Calculated properties

Task: estimate the harmonic transition-state theory on optB88-vdW//rev-vdW-DF2 result for the reaction NH3* → NH2* + H* on Ru(0001) precovered with 9.8 NH per nm² (1.02 nm² cell) (remark: the same calculation in rev-vdW-DF2 missed its lab check on clean surfaces' barriers; the layer rearranges into a higher form than its reference, and a lower one may exist).
Answer: decadic logarithm of the forward rate coefficient in s⁻¹ at 200 °C 1.4, decadic logarithm of the forward rate coefficient in s⁻¹ at 300 °C 3.5, decadic logarithm of the forward rate coefficient in s⁻¹ at 400 °C 5.0, log₁₀(k_−1/s⁻¹), reverse step, per site with θ = 1 for each reacting adsorbate, T = 300 °C 7.1 and common logarithm of the reaction probability per surface collision from the gas phase at 300 °C, layer blocking not included -8.6